{"formula": "RbCeSe2", "sg": "#166", "xc": "PBEsol", "maximum site-projected spin moment [μ_B]": 0.947}